Within transition-state theory on rev-vdW-DF2//r2SCAN+rVV10 (no better than guessing on published processes), the initial uptake of HfCl4 with no inhibitor on clean copper (111) versus OH-terminated amorphous SiO2 (4.1 OH/nm²) (under 10 Pa of precursor) (remark: this method missed its lab check on sticking probabilities; first steps on ideal surfaces, not a film's selectivity; one patch of a glass that a learned potential made; the limits are for a further step that takes 1 s or no time; the slab has a lower form; this approach missed its lab check on selectivity) is found to have a lower bound on the base-10 logarithm of the uptake rate on Cu(111) relative to SiO2 at 150 °C of -8.7, a lower bound on the base-10 logarithm of the uptake rate on Cu(111) relative to SiO2 at 250 °C of -9.8, a lower bound on the base-10 logarithm of the uptake rate on Cu(111) relative to SiO2 at 350 °C of -10.1, an orders of magnitude by which uptake on Cu(111) is faster than on SiO2 at 150 °C, upper limit of 0.1, an orders of magnitude by which uptake on Cu(111) is faster than on SiO2 at 250 °C, upper limit of 0.4 and an orders of magnitude by which uptake on Cu(111) is faster than on SiO2 at 350 °C, upper limit of 0.9. Within r2SCAN-D4//ωB97X-D3(BJ), the encounter complex in the gas-phase protolytic reaction of PtCl2(CO)2 with CH3OH yielding Pt(CH3O)Cl(CO)2 and HCl (multiplicity: singlet) (remark: not checked against measurements) is found to have an enthalpy relative to the separated reactants at 298 K of -23.7 kJ mol⁻¹. Within BEEF-vdW on rev-vdW-DF2 geometries, an ordered monolayer of the thiol C11H24OS (R-SH → RS* + H*, R = 11-hydroxyundecyl, H* on a surface anion) on Al2O3(0001) (α phase, clean surface) (remark: not checked against measurements; a small difference, which magnifies errors) is found to have a grafting energy per additional molecule between grafting densities of 2.56 and 3.41 nm⁻² (negative = favourable) of -2.9 eV and a grafting energy per additional molecule between grafting densities of 3.41 and 5.11 nm⁻² (negative = favourable) of -1.7 eV. An O atom (bonded to 2 In, 1 Ga and 1 Zn; 3.22 Å from the defect) at interstitial H (charge -1; as H on metal; nearest metals Zn at 1.6 Å, Ga at 1.8 Å, Ga at 2.7 Å, In at 3.1 Å and Ga at 3.3 Å) in a-InGaZnO4 was studied in r²SCAN (remark: not checked against measurements; a learned potential made the glass; usually not the lowest form at this charge; without the cell's charged background, about 0.2 eV higher per unit of positive charge; with the core hole its sign may differ), where its initial-state ΔBE(O 1s) vs. the O mean in the defect-free film equals 0.16 eV and its O 1s BE shift (initial state only, same atom, defective minus pristine) equals -0.09 eV. Within rev-vdW-DF2, the dissociation of adsorbed SiH3N(CH3)2 into adsorbed SiH2N(CH3)2 and H on CH2CHCH2-precovered Ni/Si-terminated NiSi(111) (1.7 CH2CHCH2/nm²) (lateral cell area: 1.16 nm²) (remark: this method missed its lab check on clean surfaces' barriers; it binds differently on the clean surface; the clean surface's value is doubtful) is found to have a ΔΔE_TS (covered − clean, each vs. gas phase) of 0.26 eV. Within HSE06 on r2SCAN geometries, an Ru atom dissolved interstitially in amorphous HfAl2O5 (+1 charge state, Fermi level at the middle of the gap, averaged over supercells using the most stable site in each) (remark: not checked against measurements; a learned potential made the glass; the glass settled further in some cells) is found to have a solution energy relative to an isolated Ru atom of -2.64 eV. Within PBEsol ΔSCF on r2SCAN+rVV10 geometries, a C atom (in C6H10; bonded to 2 C, and to O of the surface) of reacted 3-hexyne (inserted into a surface Si-O bond) on dehydrated amorphous SiO2 with strained, exposed Si sites and 1.4 free OH/nm² (at a coverage of 0.69/nm²) (remark: not checked against measurements; one small patch, and a learned potential made the glass; the surface is metastable, as it has a lower form; other products may be lower) is found to have a core-level C 1s binding-energy shift (relative to C bonded to 2 C in gaseous hexyne) of 2.01 eV. Within optB88-vdW//rev-vdW-DF2, the dissociation of adsorbed Al(N(CH3)2)2F into adsorbed Al(N(CH3)2)2 and F on Al-terminated Al3Ta(110) (remark: this method puts whole depositions too far uphill) is found to have a ΔE of reaction with adsorbates at infinite separation of 0.81 eV. Within r2SCAN on r2SCAN+rVV10 geometries, a surface O atom (bonded to Mo of the adsorbate; accepting an H bond from O; 0.8 Å above the adsorbate-free surface's top heavy atom) beside the adsorbed product of the step O-H* + MoCl5 → O-MoCl4* + HCl on hydroxylated (-111) surface of monoclinic HfO2 with 2.3 terminal and 2.3 bridging OH groups per nm² (at a coverage of 0.76/nm²) (remark: the product may have lower forms) is found to have a ground-state Bader charge of O of -0.81 e and a Q_Bader of O (final state, incl. core-hole charge) of -0.56 e. gaseous SnH(NH2)3 (name: triamidohydridotin) was studied in binary-encounter-Bethe (BEB) theory on Hartree-Fock orbitals with an ωB97M-V threshold (remark: not checked against measurements), where its electron-impact ionization rate constant (Maxwellian EEDF, Te = 2 eV) equals 3.2e-16 m³/s, its electron-impact ionization rate constant (Maxwellian EEDF, Te = 3 eV) equals 2.5e-15 m³/s, its electron-impact ionization rate constant (Maxwellian EEDF, Te = 5 eV) equals 1.6e-14 m³/s and its electron-impact ionization rate constant (Maxwellian EEDF, Te = 10 eV) equals 8.1e-14 m³/s. pseudomorphic Mo on Ir(111) (3 monolayers) was studied in r2SCAN+rVV10, where its WF equals 5.23 eV, its shortest distance between the first layer and substrate Ir atoms equals 2.67 Å, its Bader charge per atom in the first layer equals 0.37 e, its absolute Hirshfeld spin moment per atom of the top layer equals 0.00 Bohr magnetons and its d-band center (εd) of the topmost layer relative to EF equals 0.01 eV. one additional F atom incorporated in an amorphous Ti35Si22N43 matrix (in equilibrium with ideal F2(g), most favorable site 50% filled, mean across cells) was studied in RPBE on rescaled r2SCAN geometries (remark: not checked against measurements; the glass itself settled at a site, which makes this unsure; a learned potential made the glass), where its log₁₀[p_gas(25 °C)/bar] equals -118.0, its log₁₀[p_gas(100 °C)/bar] equals -92.6 and its log₁₀[p_gas(400 °C)/bar] equals -47.7.